DFT results

Crystal	Space group	Case	Method	Remark	Result
manganese-doped ZrO₂ in the polar Pca2_1 phase, Mn on 6.25% of cation sites with compensating V_O on 3.12% of O sites	-	relaxed lattice parameters and positions (zero stress), one Zr₃₀Mn₂O₆₂ SQS, no configurational averaging	DFT (PBEsol)	not checked against measurements	one third of the trace of the optical dielectric tensor 5.53
N₂H₄ adsorbed on chlorinated m-HfO₂(1̄11) (2.3 nm⁻² terminal Cl, 6.9 nm⁻² bridging Cl)	-	molecularly adsorbed at 0.76 per nm²	r2SCAN+rVV10	-	Bader charge on the adsorbate (net, positive for electron loss) 0.12 e; adsorption-induced change in vacuum level, ΔE_vac -0.26 eV
gaseous Ru(CO)4(thf)	-	name: tetracarbonyl(tetrahydrofuran)ruthenium	ωB97M-V//ωB97X-D3(BJ)	-	energy change of the cation on relaxation from the neutral geometry -1.06 eV; anion relaxation energy, E(relaxed) − E(at neutral geometry), for an anion in loosely bound fragments -1.24 eV
Ir(111) surface with a 1/4 ML (2×2) oxygen overlayer in fcc hollow sites	-	surface Ir atom (bonded to 9 Ir, and to N of the adsorbate; 1.1 Å below the adsorbate-free surface's top heavy atom) beside intact adsorbed trisilylamine, adsorbate coverage of 0.98 per nm²	r2SCAN on r2SCAN+rVV10 geometries	at best metastable, as a reacted form is lower	Ir Bader charge (ground state) 0.07 e; q_Bader(Ir) with the core hole (hole charge included) -0.09 e
aqueous cleavage of the Ge-Si bond of Ge(OSiH3)3-SiH3 (a cluster model of SiGe under its native oxide) by F⁻	-	explicit solvation by 3 further H2O, 1 mol dm⁻³ etchant, associative mechanism as an alternative to the lowest route found	r2SCAN-D4/SMD//B3LYP-D4	this method missed its lab check; rough, as a constrained structure stands in for a saddle; ωB97M-V's barriers for Ge and SiGe are far above those from measured etch rates	overall free-energy barrier ΔG‡ (25 °C, largest climb from the reactants or any earlier minimum) 150.1 kJ/mol
bare Cu(111)	-	band of the bend of NH bonded to C and two Cu (mixed with the skeletal bend at CH bonded to two C; skeletal bend at C bonded to two C and N; the 4th highest in wavenumber of 4 such; one mode per cell) at the reacting site after the step aniline → NHPh* + H* (aniline dissociates at a bond to H), 0.9 nm² cell	r2SCAN+rVV10	the product may have lower forms	portion of the band attributable to the stated motion 27 %
α-cristobalite SiO₂(101) with 4.9 single Si-OH groups per nm²	-	reaction O-H* + SiH3(NSi2H6) → O-SiH3* + disilazane (first ligand exchange), 1.63 nm² slab cell	transition-state theory on rev-vdW-DF2//r2SCAN+rVV10	r2SCAN+rVV10 missed its lab check on barriers	base-10 logarithm of the per-site rate (s⁻¹, per free site) of barrier crossing from the gas at 1 Torr and 100 °C -4.1; base-10 logarithm of the per-site rate (s⁻¹, per free site) of barrier crossing from the gas at 1 Torr and 200 °C -3.3; base-10 logarithm of the per-site rate (s⁻¹, per free site) of barrier crossing from the gas at 1 Torr and 300 °C -2.8; base-10 logarithm of the per-site rate (s⁻¹, per free site) of barrier crossing from the gas at 1 Torr and 400 °C -2.4; log10 of the rate constant in s⁻¹ from the adsorbed state at 100 °C 1.6; log10 of the rate constant in s⁻¹ from the adsorbed state at 200 °C 3.6
wurtzite AlN	P63mc	interstitial N next to interstitial N, in its lowest form at each charge	DD-r2SCAN	not checked against measurements	ΔV_rel (q = +2, E_F = E_V) 18.2 Å3; defect relaxation volume in charge state +2 at E_F = E_CBM 32.2 Å3; sensitivity of the defect formation energy to biaxial tensile strain in the (001) plane, charge state +2, electron chemical potential at the VBM -363 meV/%; dE_f/dε for uniaxial stress ∥ [100] (ε > 0 in tension, q = +2, E_F = E_VBM, min. over orientations) -187 meV/%; upper limit over orientations of the formation energy vs. tensile strain slope, uniaxial stress along [100], charge +2, Fermi energy at the valence band edge -14 meV/%
zinc blende BAs	-	Zn incorporated on the B sublattice, -1 charge state, 1 × 10²⁰ defects per cm³, excluding phonon scattering by free carriers	HSE06 (partly with r2SCAN force constants) + T-matrix and Boltzmann transport	the same calculation in r2SCAN missed its lab check on dopants that give free carriers	phonon thermal conductivity k_ph at 300 K for a Casimir length of 20 nm 18.7 W m-1 K-1; phonon thermal conductivity k_ph at 300 K for a Casimir length of 100 nm 48.8 W m-1 K-1; phonon thermal conductivity k_ph at 300 K for a Casimir length of 1000 nm 94.8 W m-1 K-1
TiO₂ (rutile, P4₂/mnm, clean (110) surface)	-	etch step *OH + *OH → *O + H2O(g) (H2O forming from OH and a neighbouring OH; once the site has reacted with 2 HF), lateral cell area of 1.15 nm²	ωB97M-V//r2SCAN+rVV10	not checked against measurements; a better way to the gas may need less; sensitive to the slab's thickness; the initial surface may have a lower form	effective activation energy E_a,eff (largest uphill climb from any state to a later one, desorption included) 2.27 eV
SiF₄* → SiF₃* + F* on Mo(321) precovered with 16.2 Si/nm²	-	simulation cell of 1.11 nm² in the surface plane	r2SCAN+rVV10//rev-vdW-DF2	not checked against measurements; the surface itself rearranges	reaction energy with each species adsorbed separately -0.14 eV
the aqueous oxidation of the Ge-Si bond of Ge(OSiH3)3-SiH3 (a cluster model of SiGe under its native oxide) by HO2⁻	-	3 further explicit waters, etchant at 1 mol/L, multistep oxidation	LC-ωPBE-D3(BJ)/SMD//B3LYP-D4	this method missed its lab check; the vibrations don't confirm a saddle	first transition-state free energy referenced to the reactants at infinite separation (germanium–oxygen bond formation, 25 °C) 26.1 kJ/mol
amorphous InGaZnO₄ generated with a cooling rate of 270 K/ps	-	In atom (neighbours O at 2.06, 2.15, 2.15, 2.15 and 2.23 Å; nearest metal Zn at 3.01 Å; 2.72 Å from the defect) at interstitial H (charge 0; as H on metal; nearest metals Zn at 1.8 Å, In at 2.1 Å, In at 2.7 Å, Ga at 3.2 Å and In at 3.5 Å)	r2SCAN meta-GGA	a learned potential made the glass; the structure isn't a minimum in HSE06; this form is never the stable one in HSE06	l = 0 component of the spin population in the atom's PAW augmentation sphere -0.002 electrons; p-projected spin density integrated over the atomic PAW sphere -0.003 electrons; d-orbital spin population in the atom's PAW sphere 0.000 electrons
In4AsP3	P-43m	interstitial Cr, an ordered alloy	DD-RSH-CAM	a lower state may be missing; a further charge may be stable; this method missed its lab check	lowest thermodynamically stable charge state 0.00 e
gaseous Ge(SH)2	-	name: bis(sulfanyl)germanium	ωB97M-V without VV10//ωB97X-D3(BJ)	not checked against measurements	rotationally averaged electronic polarisability in the static limit 11.8 Å3
gaseous SiMe3Et	-	name: ethyltrimethylsilane	ωB97M-V without VV10//ωB97X-D3(BJ)	-	magnitude of the dipole moment 0.07 D